DFT results

| crystal | space group | system | functional | result |
|---|---|---|---|---|
| L12 TaIr₃ | Pm3̄m | scandium-for-tantalum substitution (ScTa), 1 in 8 | r2SCAN meta-GGA | density of states within about 0.4 eV of the Fermi level 0.415 states/eV per atom |
| Ca3Cu4Si2 | C2/m | neutral Si-on-Cu antisite (next to 2 Cu and 1 Si), 27-atom cell | r2SCAN+rVV10 | density of states within about 0.4 eV of the Fermi level 0.397 states/eV per atom |
| modified-fluorite RuO₂ | - | - | r2SCAN-L | density of states within about 0.4 eV of the Fermi level 0.547 states/eV per atom |
| NbCoNiAl | F4̄3m | neutral missing niobium atom (VNb), 32-atom cell | r2SCAN meta-GGA | density of states within about 0.4 eV of the Fermi level 0.518 states/eV per atom; spin polarisation near the Fermi level -10.98 %; net spin moment of the cell 13.21 μB; largest spin moment on one atom 1.374 μB |
| Fe₂ZnAl | P4/mmm | gallium-for-aluminum substitution (GaAl), 1 in 8 | HSE06 hybrid DFT | density of states within about 0.4 eV of the Fermi level 0.323 states/eV per atom; spin polarisation near the Fermi level -33.33 %; net spin moment of the cell 44.04 μB; largest spin moment on one atom 3.001 μB |
| Nb₄PdPt₃Ge₄ | Pm | - | r2SCAN+SOC | density of states within about 0.4 eV of the Fermi level 0.551 states/eV per atom; energy of mixing from NbPtGe and NbPdGe in the Pnma structure -3.782 meV/atom |
| TiAgCuAl₉ | P4mm | gallium-for-aluminum substitution (GaAl) (next to 8 Al, 2 Cu and 2 Ti), 1 in 36 | r2SCAN meta-GGA | density of states within about 0.4 eV of the Fermi level 0.385 states/eV per atom |
| BaHf₄S₈ | R3̄m | neutral argon at an interstitial site (Arᵢ), 26-atom cell | r2SCAN+SOC | density of states within about 0.4 eV of the Fermi level 0.324 states/eV per atom |